{"compound": "a-WO3 with 4.1 OH/nm² (W native oxide model)", "system": "tricarbonyl(trimethylenemethane)ruthenium adsorbed on a full inhibitor layer of butylphosphonic acid (bound by BuPO3H2 + OH* → PC4H10O3* + H2O; 1.4 per nm²), less one molecule per cell,, 1.46 nm² cell", "method": "HSE06-D3(BJ)//r2SCAN+rVV10", "remark": "not checked against measurements; one patch of a glass that a learned potential made", "molecular adsorption energy, E(surface + molecule) − E(surface) − E(molecule) [eV]": -0.86}
{"compound": "reaction Ru(cymene)(tmm)* → Ru(cymene)* + tmm* on Ru(0001) precovered with 10.1 H per nm²", "system": "1.59 nm² cell, cymene: p-cymene, tmm: trimethylenemethane", "method": "harmonic transition-state theory on r2SCAN+rVV10//rev-vdW-DF2", "remark": "the same calculation in rev-vdW-DF2 missed its lab check on clean surfaces' barriers; the search may have missed a lower arrangement of the layer; the path may rise further; any barrier to entering the layer is left out; only an estimate, as no saddle converged; may be too fast, as any rise to the separated fragments isn't counted", "log10 of the reactive sticking coefficient at 300 °C, neglecting site blocking by the layer": 0.0}
{"compound": "C", "space_group": "Fd-3m", "system": "H on C's site, neutral, 1 unpaired electron, H relaxed off the site, 1e20 defects/cm³", "method": "r2SCAN + T-matrix and Boltzmann transport", "remark": "this method missed its lab check; leaves out scattering by the defect's spin or reorientation", "lattice thermal conductivity reduction at 300 K [%]": 70, "added lattice thermal resistivity Δ(1/κL) at 300 K [m K/kW]": 1.0}
{"compound": "Zr in place of one Al atom 4.9 Å below the Al/Sc-terminated Al3Sc(111) surface", "method": "rev-vdW-DF2", "Δz of Zr from the topmost clean-surface atoms (positive outward) [angstrom]": -4.82, "Zr displacement from the ideal lattice site [angstrom]": 0.11, "shortest Zr–Al distance [angstrom]": 2.90, "shortest Zr–Sc distance [angstrom]": 2.97, "Bader effective charge of Zr [e]": 0.41, "maximum host-atom displacement Δr_max [angstrom]": 0.20}
{"compound": "low-density amorphous structure of InGaZnO4 at 5.53 grams per cubic centimetre", "system": "O atom (bonded to 2 In and 2 Zn at 1.93 to 2.43 Å), defect-free, quenched sample 1", "method": "LAK on r2SCAN geometries", "remark": "such values missed their lab check; a learned potential made the glass", "¹⁷O C_Q [MHz]": 1.64}
{"compound": "monoclinic zirconium oxide", "space_group": "P21/c, #14", "system": "Li_Zr defect, in its lowest form at each charge", "method": "DD-r2SCAN", "remark": "a doubtful state; the supercell may bias an open shell's anisotropy; not checked against measurements", "formation energy sensitivity to equibiaxial tensile strain in the (001) plane for the defect with charge 0, ∂E_form/∂ε [meV/%]": -18, "strain derivative of the defect formation energy under uniaxial tension along [100], charge state 0 [meV/%]": -81}
{"compound": "gaseous Mo(NtBu)Cl⁻", "system": "triplet, anion of: (tert-butylimido)chloromolybdenum", "method": "B2GP-PLYP-D3(BJ)//ωB97X-D3(BJ)", "remark": "the singlet is spin-contaminated, so the true gap is probably about twice this; spin-contaminated", "ΔE(triplet → singlet) excluding zero-point energy [eV]": 0.27}
{"compound": "zirconium orthosilicate (ZrSiO4)", "space_group": "I41/amd, #141", "system": "Va_Zr-Va_O, charge -2, atom: O with 1 Si at 1.59 Å and 1 Zr at 2.07 Å, 2.2 Å from the defect", "method": "r2SCAN ΔSCF", "remark": "such values missed their lab check", "O 1s binding energy shift with respect to the pristine bulk [eV]": -1.82, "O 1s BE shift due to initial-state effects, relative to the perfect lattice [eV]": -1.85, "final-state contribution to the O 1s core-level shift relative to the perfect crystal [eV]": 0.03}
{"compound": "amorphous indium gallium zinc oxide with an atomic ratio of In:Ga:Zn = 4:2:3", "system": "O atom (bonded to 1 In, 1 Ga and 1 Zn at 1.83 to 2.21 Å) (the higher in coupling of 2 such), defect-free, quenched sample 3", "method": "LAK on r2SCAN geometries", "remark": "such values missed their lab check; a learned potential made the glass", "¹⁷O C_Q [MHz]": 5.45}
{"compound": "gas-phase ion-pair formation e⁻ + Hf(CH2Ph)Cl3 → Hf(CH2Ph)Cl2⁺ (rearranged) + Cl⁻ + e⁻", "method": "PBE0-D3(BJ)//ωB97X-D3(BJ)", "remark": "not checked against measurements", "thermodynamic threshold (T = 0 K) [eV]": 7.19}
{"compound": "gaseous NO3", "system": "name: the neutral radical of the nitrato ligand", "method": "B2GP-PLYP-D3(BJ)//ωB97X-D3(BJ)", "remark": "not checked against measurements", "vertical ionization energy [eV]": 13.29, "adiabatic IP (cation fragments into a weakly bound complex) [eV]": 11.19, "vertical first electron affinity [eV]": 3.65, "VDE (anion) [eV]": 3.85}
{"compound": "thermal ALD of TiSi2 on Si-terminated C54-TiSi2(111) from TiCpCl3, then SiH2Cl2", "system": "doses: 10 Pa for 2 s then 100 Pa for 10 s, with 5 s purges", "method": "a mean-field microkinetic model on r2SCAN+rVV10//rev-vdW-DF2 (worse than guessing on published processes)", "remark": "this model missed its lab check; the model has no sink for the precursor's carbon, so any that stays limits growth; saturation is unsure, as dense layers rebuild the surface; no growth of TiSi2, with solid SiC favoured; that may be false, as this functional puts deposition too far uphill", "net growth per cycle of silicon at a deposition temperature of 300 °C [atoms/nm²]": 0.00, "net growth per cycle of titanium at a deposition temperature of 300 °C [atoms/nm²]": 0.00, "net growth per cycle of silicon at a deposition temperature of 400 °C [atoms/nm²]": 0.00, "net growth per cycle of titanium at a deposition temperature of 400 °C [atoms/nm²]": 0.00}
{"compound": "diamond cubic silicon", "system": "O_i-C_i, in its lowest form at each charge", "method": "r2SCAN", "(0/1+) thermodynamic transition level above the valence band edge [eV]": 0.16, "linear pressure coefficient of ε(+1/0) − E_VBM [meV/GPa]": -8, "pressure coefficient of the (+1/0) transition level relative to the conduction band, as depth below the CBM [meV/GPa]": -9}
{"compound": "(Fe_WV_S) pair in suspended monolayer 2H-WS2", "method": "HSE06", "remark": "such sites, shapes and spins missed their lab check", "minimum Fe–S distance for defect charge +1 [angstrom]": 2.28, "Bader (QTAIM) charge of the Fe atom, q = +1 [e]": 0.83, "minimum Fe–S distance for defect charge 0 [angstrom]": 2.28, "Bader (QTAIM) charge of the Fe atom, q = 0 [e]": 0.98, "μ_spin, net, at charge -1 [μ_B]": 3, "minimum Fe–S distance for defect charge -1 [angstrom]": 2.28}
{"compound": "cerium-doped Hf0.5Zr0.5O2 in the polar Pca2_1 phase, Ce on 6.25% of cation sites", "system": "(001) film at +2% biaxial strain, one quasi-random Hf15Zr15Ce2O64 cell, uniform polarization reversal with the polar and spacer layers swapping roles", "method": "r2SCAN", "remark": "not checked against measurements", "polarization reversal barrier [meV per formula unit]": 10.0, "energy difference between the reversed and initial states at fixed dopant positions [meV per formula unit]": -0.3, "ferroelectric polarization Ps along c, half of the total reversal 2P_s [μC/cm²]": 40.7}
{"compound": "amorphous indium gallium zinc oxide with an atomic ratio of In:Ga:Zn = 1:2:1", "system": "O vacancy (charge +1; the missing O was bonded to 3 Ga; nearest metals Ga at 1.8 Å, Ga at 1.9 Å, Ga at 2.1 Å, Zn at 2.7 Å and Ga at 3.6 Å)", "method": "HSE06", "remark": "not checked against measurements; a learned potential made the glass", "relative energy referenced to the average of the two adjacent charge states (if positive, not stable at any Fermi level) [eV]": 1.17}